Within optB88-vdW, Zr5CuSn3 (P63/mcm) (remark: doubtful: it includes the strain energy of another functional's geometry) is found to have a formation energy of -0.47 eV per atom. Sn4S2SeTe (C2/m) was studied in optB88-vdW, where its formation energy equals -0.49 eV per atom. Within SevenNet-l3i5 (machine-learned potential), Ag6CS (P-6m2) is found to have a formation energy of 0.60 eV per atom. NaFe11O17 (Cm) was studied in PBE+U, where its formation energy equals -1.70 eV per atom. LaLuAl2O6 (P4/nbm) was studied in MACE-MPA-0 (machine-learned potential), where its formation energy equals -3.42 eV per atom. Tb3Ni2SnGe2 (Cmcm) was studied in PBE, where its formation energy equals -0.75 eV per atom. Within LAK, Ba2CeMoS6 (P4/mmm) (remark: doubtful: it includes the strain energy of another functional's geometry) is found to have a formation energy of -1.69 eV per atom. Within PBEsol, cubic perovskite CaPdH3 is found to have a formation energy of -0.61 eV per atom. LaIn3 (Pm-3m) was studied in PET-OMat-S (machine-learned potential), where its formation energy equals -0.51 eV per atom. Experiment gives it a formation enthalpy of -49.94 kcal/mol (AuCu3 type, 298 K, DTA). Within PBE, CrFeSb8 (C2/c) is found to have a formation energy of 0.09 eV per atom. Within rVV10, SiSSe (P3m1) is found to have a formation energy of -0.38 eV per atom. MgIr4O8 (R3m) was studied in PBEsol, where its formation energy equals -0.72 eV per atom. Nb3W3C5 (Cm) was studied in PET-OMat-S (machine-learned potential), where its formation energy equals -0.22 eV per atom. CoNiCu (P3m1) was studied in PBEsol, where its formation energy equals 0.06 eV per atom. Within MACE-MPA-0 (machine-learned potential), Ta5MoC6 (Cmmm) is found to have a formation energy of -0.53 eV per atom. B2 KCl (Pm-3m) was studied in PET-OMAD-S (machine-learned potential), where its formation energy equals -1.93 eV per atom. Experimentally, KCl (Fm-3m) has a formation enthalpy of -436.5 kJ/mol, or -2.262 eV/atom (298 K).